GaN (gallium(III) nitride), magnesium dopant on a gallium site (MgGa), charge 0, spin 1/2, about C1 symmetry, nucleus: Ga with 4 N at 1.90 to 1.96 Å, 1.9 Å from the atom with the most spin, mean of 2 alike / HSE06 (remark: may not be the lowest state of this charge; the cell is far too small for this state; the isotropic part lacks core polarization) / isotropic ⁶⁹Ga hyperfine coupling a: -30.6 MHz / axial ⁶⁹Ga hyperfine coupling b (A∥ = a + 2b): -0.69 MHz
monoclinic gallia, native oxygen interstitial (Oᵢ), charge +1, spin 1/2, about C1 symmetry, nucleus: Ga with 6 O at 1.90 to 2.03 Å, 2.0 Å from the atom with the most spin / r²SCAN on HSE06 geometries (remark: the isotropic part lacks core polarization; in a test radical the isotropic part was over 25% off the all-electron value) / isotropic ⁶⁹Ga hyperfine coupling a: -22.8 MHz / axial ⁶⁹Ga hyperfine coupling b (A∥ = a + 2b): 2.15 MHz
monoclinic InGaZnO₄ (indium gallium zinc oxide) (space group P2/m), zinc antisite on the gallium site (ZnGa), Ga and Zn ordered in rows, charge +1, spin 1, about Cs symmetry, nucleus: Ga with 5 O at 1.85 to 2.15 Å, 1.93 Å from the atom with the most spin, mean of 2 alike / PBEsol on HSE06 geometries (remark: the isotropic part lacks core polarization) / isotropic ⁶⁹Ga hyperfine coupling a: -20.3 MHz / axial ⁶⁹Ga hyperfine coupling b (A∥ = a + 2b): 0.01 MHz